Calculated properties

[HSE06 hybrid DFT] sinoite (disilicon dinitride oxide), defect pair of a boron dopant on a silicon site and a hydrogen interstitial defect, charge -1, spin 1/2, about C1 symmetry, nucleus: H with 2 O at 2.29 to 2.49 Å and 2 N at 2.59 to 2.63 Å, part of the defect and with the most spin (remark: this charge is never the stable one): principal ¹H hyperfine value (smallest in size) = 1410 MHz, principal ¹H hyperfine value (middle in size) = 1414 MHz, principal ¹H hyperfine value (largest in size) = 1416 MHz